formula	symmetry	system	theory	remark	result	measured
Al4GeO8	C2/m	(001) surface, 7.6 Å film	r²SCAN	-	ionization potential 6.87 eV	-
S3SeW2	No. 156	V_W^{0} defect (next to 3 S and 3 Se), 24-atom supercell	TPSS	doubtful: the moment doesn't fit the electron count, so bands are partly filled on this k-mesh	net spin moment of the cell 1.125 μB; largest spin moment on one atom 0.186 μB	-
GeSi3O8	C2	-	PBEsol	-	lattice constant a 7.085 Å; lattice constant b 7.075 Å; lattice constant c 6.976 Å	-
Ta3NbGe2Se2	C2	-	PET-MAD-S 1.6 (machine-learned potential)	-	volume 17.5 Å³ per atom	-
C3GeSi4(010) surface	No. 8	thickness t = 4.8 Å	PBEsol	-	surface energy 1.51 J/m²	-
Ge4Ni2PdPt	No. 6	-	PBEsol	-	density of states within about 0.4 eV of the Fermi level 0.299 states/eV per atom	-
In2GaPSb2	Imm2	(010) surface, 20.0 Å film	PBEsol	doubtful: it includes the strain energy of another functional's geometry	surface energy 0.47 J/m²	-
NbMoCN	R3m	-	optB88-vdW	-	density of states within about 0.4 eV of the Fermi level 0.429 states/eV per atom	-
GaIn3Se2Te2	No. 156	Ga_i^{0} defect, pure-element reservoirs, 32-atom supercell	PET-OMat-S+D3(BJ) (machine-learned potential)	-	defect formation energy 0.69 eV	-
Sb4Se3Te3(010) surface	No. 12	thickness t = 4.1 Å	PBE	doubtful: it includes the strain energy of another functional's geometry	surface energy 0.14 J/m²	-
orthorhombic BaBr2(001) surface	No. 62	thickness t = 9.9 Å	PBEsol	-	electron affinity 1.96 eV	-
Ni3Sn4(110) surface	No. 12	thickness t = 7.8 Å	PBEsol	doubtful: it includes the strain energy of another functional's geometry	surface energy 1.28 J/m²	-
MgO(110) surface	-	thickness t = 8.9 Å	PET-OMat-S (machine-learned potential)	-	surface energy 2.17 J/m²	MgO (Fm-3m): mean surface energy 1.2 J/m² (298 K)
wurtzite ClLi(11-20) surface	-	thickness t = 9.8 Å	PBE	-	electron affinity 1.69 eV	-
LiMgVO4	Cmcm	neutral Li vacancy, 28-atom cell, from the pure elements	PBE	-	defect formation energy 4.96 eV	-
SeTeZr	No. 156	Se_i^{0} defect, 27-atom supercell	PBE+D3(BJ)	-	largest shift of a host atom 0.436 Å	-